Crystal & System & Method & Remark & pre-reaction coadsorption energy of the two molecules (negative values indicate binding) [eV] \\
\hline
a-SiO2 with Si-CH3 species at an areal density of 4.1 nm⁻² & etch step (*O)2Si(CH3)2 + HF(g) + HF(g) → (*O)2SiF(CH3) + CH4(g) + HF(g) (HF replacing CH3, with a second HF as the proton's relay), Si center, neighbors before reaction O (1.64 Å), O (1.65 Å), C (1.84 Å) and C (1.85 Å), scission of the 1.85 Å bond, 1.45 nm² cell & HSE06-D3(BJ)//r2SCAN+rVV10 with a ωB97M-V cluster correction & not checked against measurements; one patch of a glass that a learned potential made; one site of one small amorphous model & -0.82 \\